First-principles data

| formula | symmetry | theory | result |
|---|---|---|---|
| Zn$_2$HgS$_2$Te | P3m1 | PET-MAD-S 1.6 (machine-learned potential) | shear modulus (Hill average) 20.29 GPa; Young's modulus (Hill average) 54.43 GPa; elastic constant C11 83.06 GPa; elastic constant C12 42.09 GPa; elastic constant C13 38.97 GPa; elastic constant C33 111.0 GPa |
| Al$_6$RhSr | P4/mmm | PET-MAD-S 1.6 (machine-learned potential) | shear modulus (Hill average) 48.32 GPa; Young's modulus (Hill average) 119.7 GPa; elastic constant C11 146.8 GPa; elastic constant C12 30.59 GPa; elastic constant C13 51.25 GPa; elastic constant C33 126.5 GPa |
| InAgHf$_2$ | P4/mmm | PET-OMat-S (machine-learned potential) | shear modulus (Hill average) 40.89 GPa; Young's modulus (Hill average) 108.7 GPa; elastic constant C11 136.6 GPa; elastic constant C12 90.43 GPa; elastic constant C13 86.68 GPa; elastic constant C33 150.4 GPa |
| Cd$_3$MgSeTe$_3$ | P3m1 | PET-OMAD-S+D3(BJ) (machine-learned potential) | shear modulus (Hill average) 11.37 GPa; Young's modulus (Hill average) 31.47 GPa; elastic constant C11 60.95 GPa; elastic constant C12 40.38 GPa; elastic constant C13 32.82 GPa; elastic constant C33 72.79 GPa |
| NaICl$_2$ | C2/c | GGA-PBEsol | shear modulus (Hill average) 5.72 GPa; Young's modulus (Hill average) 14.91 GPa; highest zone-centre vibration of the computed cell 263.0 cm⁻¹; Poisson's ratio (Hill average) 0.303; longitudinal speed of sound in a polycrystal 2.572 km/s; transverse speed of sound in a polycrystal 1.368 km/s |
| hexagonal GaInO$_3$ | - | PET-OMAD-S (machine-learned potential) | shear modulus (Hill average) 75.72 GPa; Young's modulus (Hill average) 199.1 GPa; elastic constant C11 273.6 GPa; elastic constant C12 147.0 GPa; elastic constant C13 124.6 GPa; elastic constant C33 269.9 GPa |
| CaLa2SnO6 | R3 | MACE-MPA-0 (machine-learned potential) | shear modulus (Hill average) 50.91 GPa; Young's modulus (Hill average) 130.2 GPa; elastic constant C11 199.6 GPa; elastic constant C12 95.20 GPa; elastic constant C13 55.25 GPa; elastic constant C33 118.3 GPa |
| CdHg4SSe4 | I-4m2 | GGA-PBEsol | shear modulus (Hill average) 14.70 GPa; Young's modulus (Hill average) 40.38 GPa; elastic constant C11 78.93 GPa; elastic constant C12 33.15 GPa; elastic constant C13 47.83 GPa; elastic constant C33 63.31 GPa |